## Pb5Se5S (C2/m)
optB88-vdW results
density of states within about 0.4 eV of the Fermi energy: 0.612 states/eV per atom